Computed values

Compound	Space group	Theory	Remark	Result
Cu3 Ni1	Cmmm, No. 65	r2SCAN meta-GGA	-	shortest Ni–Cu bond length 2.43 Å; nearest-neighbour Cu–Cu distance 2.45 Å
chromium antimonate	P2$_{1}$/c, No. 14	r²SCAN+U	-	electron effective mass m* 0.56 m_0
Co9 Si4 Tb1	I4/mcm, No. 140	r2SCAN meta-GGA	-	nearest-neighbour Co–Co distance 2.25 Å; shortest Co–Si bond length 2.28 Å; shortest Tb–Co bond length 3.11 Å
Ag1 Ga1 In1	Pmmm, No. 47	r2SCAN meta-GGA	-	free-carrier plasma frequency 6.55 eV; root mean square (RMS) electron velocity on the Fermi surface 10.5 ×10⁵ m/s; ρλ 12.6 ×10⁻¹⁶ Ω m²; ω$_{p}$,min 6.25 eV; largest principal plasma frequency 6.81 eV; ρλ product along the best axis 11.7 ×10⁻¹⁶ Ω m²
Hf1 N2 Te1 Th1	P2$_{1}$/m, No. 11	r2SCAN meta-GGA	-	zz component of the Th electric-field-gradient tensor in its principal axis system 19.5 ×10²¹ V/m²; EFG asymmetry parameter η at the Th site 0.53; Th quadrupolar coupling magnitude 1465 MHz; highest Th NQR frequency 419 MHz; zz component of the Hf electric-field-gradient tensor in its principal axis system 34.8 ×10²¹ V/m²; EFG asymmetry parameter η at the Hf site 0.25
Au2 Ge4 Sr3	C2/m, No. 12	r2SCAN meta-GGA	-	V/N 25 Å3/atom
SrCa3Ga2	Pmc21	r2SCAN meta-GGA	-	zz component of the Sr electric-field-gradient tensor in its principal axis system 3.17 ×10²¹ V/m²; EFG asymmetry parameter η at the Sr site 0.10; Sr quadrupolar coupling magnitude 23.4 MHz; highest Sr NQR frequency 3.89 MHz
PON	P32	r2SCAN meta-GGA	-	valence-band hole effective mass within the ab plane 4.9 m_0; m*$_{h}$,∥c 1.9 m_0
Nb2VAu2	I4/mmm	r2SCAN meta-GGA	metallic, and in good metals electrons carry most of the heat	electronic thermal conductivity from the Wiedemann–Franz law at 300 K 16 W/(m·K); ratio of bulk to shear moduli (K/G) 4.59; longitudinal wave velocity 4.42 km/s; shear wave velocity 1.82 km/s; v$_{m}$ 2.06 km/s; Debye temperature (Θ$_{D}$) 239 K; minimum phonon thermal conductivity 0.68 W/(m·K)
CrCmO$_{4}$	I4$_{1}$22, No. 98	r²SCAN+U	-	ab-plane effective electron mass 3.5 m_0; electron effective mass along c 2.4 m_0
Hf2Pd2AlSb	I-42d	r2SCAN meta-GGA	-	shear elastic modulus 63.2 GPa; Young's modulus (Y) 164 GPa; Poisson's coefficient ν 0.30; density ρ 9.80 g/cm³; bulk modulus 134 GPa; universal anisotropy index A^U 0.19
Ga1 Pd5 Pt6	Immm, No. 71	r2SCAN meta-GGA	-	interband imaginary permittivity ε″ at 3 eV 11; interband imaginary permittivity ε″ at 5 eV 4.8